Calculations on CoK<sub>2</sub>F<sub>2</sub>Br<sub>2</sub> in C2/m ((001) biaxial strain, ε<sub>∥</sub> = +2%, ε<sub>⊥</sub> = 0) with GGA-PBEsol (remark: doubtful: two programs disagree under PBEsol) yield an energy relative to the unstrained cell of 3.346 meV/atom.

Calculations on MgGeN<sub>2</sub> (magnesium germanium nitride) in R3m ((10-10) plane strained biaxially by +1%) with GGA-PBEsol yield an energy relative to the unstrained cell of 1.980 meV/atom and a mean in-plane stress, positive in tension of 2.675 GPa.

With GGA-PBEsol, we obtain for 3C-aluminum nitride (uniaxial strain ε = +3% along [001]) an energy relative to the unstrained cell of 5.450 meV/atom and a uniaxial stress, positive in tension of 5.872 GPa.

With r2SCAN meta-GGA, we obtain for SnSSe in I4<sub>1</sub>md (uniaxial strain ε = +1.5% along [110]) an energy relative to the unstrained cell of 0.847 meV/atom and a uniaxial stress, positive in tension of 0.717 GPa.

Calculations on AgK<sub>3</sub>Rb<sub>2</sub>O<sub>2</sub>Te in Pmm2 ((100) plane strained biaxially by +3%) with MACE-MPA-0 (machine-learned potential) yield an energy relative to the unstrained cell of 8.217 meV/atom and a mean in-plane stress, positive in tension of 1.252 GPa.

Calculations on SiGe in P-6m2 (+1.2% shear, axes [0001] and [11-20]) with r2SCAN meta-GGA yield an energy relative to the unstrained cell of 0.509 meV/atom and a shear stress of 0.638 GPa.

Calculations on MoWS<sub>4</sub> in P-6m2 (uniaxial strain ε = -2% along [11-20]) with r2SCAN+rVV10 yield an energy relative to the unstrained cell of 5.545 meV/atom and a uniaxial stress, positive in tension of -4.952 GPa.

With r2SCAN+D3(BJ)-ATM+SOC, we obtain for WBa<sub>2</sub>O<sub>5</sub> in Pnma (uniaxial strain ε = +3% along [001]) an energy relative to the unstrained cell of 5.290 meV/atom and a uniaxial stress, positive in tension of 3.655 GPa.

Calculations on tetragonal molybdenum monoboride ((100) plane strained biaxially by +1.6%) with MACE-MPA-0 (machine-learned potential) yield an energy relative to the unstrained cell of 10.46 meV/atom and a mean in-plane stress, positive in tension of 9.895 GPa.

Calculations on Zn<sub>3</sub>CdMgS<sub>5</sub> in R3m (uniaxial strain ∥ [1-100]: +2%, transverse dimensions constant) with GGA-PBEsol yield an energy relative to the unstrained cell of 2.657 meV/atom and a uniaxial stress, positive in tension of 2.016 GPa.

With optB88-vdW, we obtain for Ga<sub>4</sub>P<sub>2</sub>AsSb in P3m1 (uniaxial strain ε = +2% along [1-100]) an energy relative to the unstrained cell of 2.475 meV/atom and a uniaxial stress, positive in tension of 1.776 GPa.

With PET-OMat-S (machine-learned potential), we obtain for Ni<sub>2</sub>RuFeY<sub>4</sub> in I4/mmm ((110) plane strained biaxially by -2.25%) an energy relative to the unstrained cell of 10.11 meV/atom and a mean in-plane stress, positive in tension of -3.841 GPa.

With r2SCAN meta-GGA, we obtain for Mg2BeHgZn2Te6 in C2 (+4.5% shear strain between [100] and [010]) an energy relative to the unstrained cell of 4.779 meV/atom and a shear stress of 1.128 GPa.

With PET-OMat-S (machine-learned potential), we obtain for Pt<sub>4</sub>Mo in I4/m ((001) biaxial strain, ε<sub>∥</sub> = +1%, ε<sub>⊥</sub> = 0) an energy relative to the unstrained cell of 5.257 meV/atom and a mean in-plane stress, positive in tension of 5.262 GPa.

Calculations on MgZrIrIn in F-43m (+1.5% uniaxial strain along [110]) with TM yield an energy relative to the unstrained cell of 1.868 meV/atom and a uniaxial stress, positive in tension of 2.254 GPa.

Calculations on Rh2O3(II)-type gallium(III) oxide ((010) plane strained biaxially by -0.5%) with r2SCAN meta-GGA yield an energy relative to the unstrained cell of 0.644 meV/atom and a mean in-plane stress, positive in tension of -2.220 GPa.

Calculations on AlBN<sub>2</sub> in Pmc2<sub>1</sub> ((100) plane strained biaxially by -3.6%) with GGA-PBEsol yield an energy relative to the unstrained cell of 45.06 meV/atom and a mean in-plane stress, positive in tension of -25.28 GPa.

With PET-OMAD-S+D3(BJ) (machine-learned potential), we obtain for MoY<sub>6</sub>O<sub>12</sub> in R-3 (+4.5% shear, axes [11-20] and [1-100]) an energy relative to the unstrained cell of 5.406 meV/atom and a shear stress of 2.913 GPa.

With Stillinger-Weber (force field), we obtain for zinc blende cadmium sulphide in F-43m (+1.5% shear, axes [110] and [001]) an energy relative to the unstrained cell of 0.813 meV/atom and a shear stress of 0.697 GPa.

With SevenNet-l3i5 (machine-learned potential), we obtain for Sn<sub>2</sub>Ti<sub>2</sub>Te<sub>3</sub>SSe<sub>4</sub> in P1 (+1.2% shear, axes [010] and [001]) an energy relative to the unstrained cell of 0.099 meV/atom and a shear stress of 0.074 GPa.

With PET-OMat-S (machine-learned potential), we obtain for Ni3Ge in P63/mmc (-1.2% uniaxial strain along [1-100]) an energy relative to the unstrained cell of 1.132 meV/atom and a uniaxial stress, positive in tension of -2.670 GPa.

With PET-MAD-S 1.6+D3(BJ) (machine-learned potential), we obtain for In<sub>4</sub>TeSe<sub>2</sub>S in Cm ((100) plane strained biaxially by -4.5%) an energy relative to the unstrained cell of 32.65 meV/atom and a mean in-plane stress, positive in tension of -4.297 GPa.

With GGA-PBEsol, we obtain for HgBaSe<sub>2</sub> in Amm2 (uniaxial strain ∥ [100]: +2%, transverse dimensions constant) an energy relative to the unstrained cell of 2.397 meV/atom and a uniaxial stress, positive in tension of 1.250 GPa.

With PET-OMAD-S (machine-learned potential), we obtain for AlBAs2 in P-4m2 (-3% biaxial strain in the (100) plane) an energy relative to the unstrained cell of 20.56 meV/atom and a mean in-plane stress, positive in tension of -6.226 GPa.